First-principles data

orthorhombic Bi₂Se₃ was studied in r²SCAN+D4, where its calculated band gap equals 1.29 eV. When Bi2Se3 (tetradymite, R-3m) is measured, the band gap is 0.27 eV (298 K).
orthorhombic InI (Cmcm) was studied in HSE, where its calculated band gap equals 1.41 eV.